Computed values

Ba2IBrF2 (P4mm)
functional: r²SCAN shifted to the HSE06 gap + SOC
E_onset (direct absorption, α = 1/μm): 5.50 eV
theoretical offset of the absorption onset above the band gap: 0.37 eV
E_onset (direct absorption, α = 10/μm): 6.37 eV
α at 589 nm (direct transitions only): 0.00 per μm
limiting efficiency of a 0.5-micrometre-thick solar cell based on the direct absorption spectrum: 0.0 %

CsKPdF6 (P3m1)
functional: r²SCAN shifted to the HSE06 gap
E_onset (direct absorption, α = 1/μm): 4.69 eV
theoretical offset of the absorption onset above the band gap: 0.11 eV
E_onset (direct absorption, α = 10/μm): 6.03 eV
α at 589 nm (direct transitions only): 0.00 per μm
limiting efficiency of a 0.5-micrometre-thick solar cell based on the direct absorption spectrum: 0.0 %

NaMn(CO3)2 (P-1)
functional: r²SCAN+U shifted to the HSE06 gap
E_onset (direct absorption, α = 1/μm): 3.06 eV
theoretical offset of the absorption onset above the band gap: 0.06 eV
E_onset (direct absorption, α = 10/μm): 3.64 eV
α at 589 nm (direct transitions only): 0.00 per μm
limiting efficiency of a 0.5-micrometre-thick solar cell based on the direct absorption spectrum: 2.1 %

RbUOCl4 (C2/m)
functional: r²SCAN+rVV10 shifted to the HSE06 gap
E_onset (direct absorption, α = 1/μm): 5.14 eV
theoretical offset of the absorption onset above the band gap: 1.34 eV
E_onset (direct absorption, α = 10/μm): 5.36 eV
α at 589 nm (direct transitions only): 0.00 per μm
limiting efficiency of a 0.5-micrometre-thick solar cell based on the direct absorption spectrum: 0.0 %

C11H8O3 (P-1)
functional: r²SCAN+rVV10 shifted to the HSE06 gap
E_onset (direct absorption, α = 1/μm): 3.89 eV
theoretical offset of the absorption onset above the band gap: 0.14 eV
E_onset (direct absorption, α = 10/μm): 4.06 eV
α at 589 nm (direct transitions only): 0.00 per μm
limiting efficiency of a 0.5-micrometre-thick solar cell based on the direct absorption spectrum: 0.1 %

NaPt(SO4)2 (C2/m)
functional: r²SCAN shifted to the HSE06 gap
E_onset (direct absorption, α = 1/μm): 2.88 eV
theoretical offset of the absorption onset above the band gap: 0.16 eV
E_onset (direct absorption, α = 10/μm): 2.93 eV
α at 589 nm (direct transitions only): 0.00 per μm
limiting efficiency of a 0.5-micrometre-thick solar cell based on the direct absorption spectrum: 5.2 %

Pb(BF4)Br (C2/m)
functional: r²SCAN shifted to the HSE06 gap + SOC
E_onset (direct absorption, α = 1/μm): 4.32 eV
theoretical offset of the absorption onset above the band gap: 0.15 eV
E_onset (direct absorption, α = 10/μm): 4.59 eV
α at 589 nm (direct transitions only): 0.00 per μm
limiting efficiency of a 0.5-micrometre-thick solar cell based on the direct absorption spectrum: 0.0 %

COSCl2 (P21/c)
functional: r²SCAN+rVV10 shifted to the HSE06 gap
E_onset (direct absorption, α = 1/μm): 4.51 eV
theoretical offset of the absorption onset above the band gap: 0.22 eV
E_onset (direct absorption, α = 10/μm): 5.29 eV
α at 589 nm (direct transitions only): 0.00 per μm
limiting efficiency of a 0.5-micrometre-thick solar cell based on the direct absorption spectrum: 0.0 %

KP4N7 (Pnma)
functional: r²SCAN shifted to the HSE06 gap
E_onset (direct absorption, α = 1/μm): 5.67 eV
theoretical offset of the absorption onset above the band gap: 0.30 eV
E_onset (direct absorption, α = 10/μm): 6.40 eV
α at 589 nm (direct transitions only): 0.00 per μm
limiting efficiency of a 0.5-micrometre-thick solar cell based on the direct absorption spectrum: 0.0 %

TlAgCoBr4 (I-4)
functional: r²SCAN+U+rVV10 shifted to the HSE06 gap
E_onset (direct absorption, α = 1/μm): 3.32 eV
theoretical offset of the absorption onset above the band gap: 0.19 eV
E_onset (direct absorption, α = 10/μm): 4.84 eV
α at 589 nm (direct transitions only): 0.00 per μm
limiting efficiency of a 0.5-micrometre-thick solar cell based on the direct absorption spectrum: 2.0 %

Na2LaNpO6 (P21/c)
functional: r²SCAN shifted to the HSE06 gap + SOC
E_onset (direct absorption, α = 1/μm): 2.85 eV
theoretical offset of the absorption onset above the band gap: 0.10 eV
E_onset (direct absorption, α = 10/μm): 4.19 eV
α at 589 nm (direct transitions only): 0.00 per μm
limiting efficiency of a 0.5-micrometre-thick solar cell based on the direct absorption spectrum: 6.1 %

Ca3Fe4V6O24 (P-1)
functional: r²SCAN+U shifted to the HSE06 gap
E_onset (direct absorption, α = 1/μm): 3.77 eV
theoretical offset of the absorption onset above the band gap: 0.02 eV
E_onset (direct absorption, α = 10/μm): 3.94 eV
α at 589 nm (direct transitions only): 0.00 per μm
limiting efficiency of a 0.5-micrometre-thick solar cell based on the direct absorption spectrum: 0.3 %

CaHAt (P4/nmm)
functional: r²SCAN shifted to the HSE06 gap + SOC
E_onset (direct absorption, α = 1/μm): 3.33 eV
theoretical offset of the absorption onset above the band gap: 0.46 eV
E_onset (direct absorption, α = 10/μm): 3.67 eV
α at 589 nm (direct transitions only): 0.00 per μm
limiting efficiency of a 0.5-micrometre-thick solar cell based on the direct absorption spectrum: 1.8 %

Li4MnPdO6 (C2)
functional: r²SCAN+U shifted to the HSE06 gap
E_onset (direct absorption, α = 1/μm): 3.71 eV
theoretical offset of the absorption onset above the band gap: 0.30 eV
E_onset (direct absorption, α = 10/μm): 3.86 eV
α at 589 nm (direct transitions only): 0.00 per μm
limiting efficiency of a 0.5-micrometre-thick solar cell based on the direct absorption spectrum: 0.5 %

Cd2Mn3O8 (C2/m)
functional: r²SCAN+U shifted to the HSE06 gap
E_onset (direct absorption, α = 1/μm): 3.22 eV
theoretical offset of the absorption onset above the band gap: 0.21 eV
E_onset (direct absorption, α = 10/μm): 3.63 eV
α at 589 nm (direct transitions only): 0.00 per μm
limiting efficiency of a 0.5-micrometre-thick solar cell based on the direct absorption spectrum: 2.7 %

PbTaSbO6 (P-31c)
functional: r²SCAN shifted to the HSE06 gap
E_onset (direct absorption, α = 1/μm): 4.33 eV
theoretical offset of the absorption onset above the band gap: 1.33 eV
E_onset (direct absorption, α = 10/μm): 5.18 eV
α at 589 nm (direct transitions only): 0.00 per μm
limiting efficiency of a 0.5-micrometre-thick solar cell based on the direct absorption spectrum: 1.6 %